Simulation summary

With PBE+D3(BJ), we obtain for 2H-WSe2 (+4.5% shear strain between [1-100] and [0001]) a mean nearest-neighbour (NN) spacing of 2.532 Å, a distance from tungsten to the closest atom in its first coordination shell of 2.532 Å and a longest W–neighbour distance in the first coordination sphere of 2.539 Å.

Calculations on monoclinic LaScSi2O7 (C2) (on the lattice of LaLuSi2O7) with PBEsol yield a mean nearest-neighbour (NN) spacing of 1.765 Å and a mean Sc-site bond distance (CN = 6) of 2.161 Å.

Calculations on trigonal ordered WS0.25Se1.75 (P3m1) (+2.4% biaxial strain in the (0001) plane, other dimensions held) with PBE+D3(BJ) yield a mean nearest-neighbour (NN) spacing of 2.532 Å, a distance from selenium to the closest atom in its first coordination shell of 2.548 Å and a longest Se–neighbour distance in the first coordination sphere of 2.557 Å.

With PBE, we obtain for triclinic ordered Mg0.5Zn0.5S0.5Se0.25Te0.25 (P1) (-3% biaxial strain in the (001) plane, other dimensions held) a mean nearest-neighbour (NN) spacing of 2.406 Å, a distance from zinc to the closest atom in its first coordination shell of 2.317 Å and a longest Zn–neighbour distance in the first coordination sphere of 2.595 Å.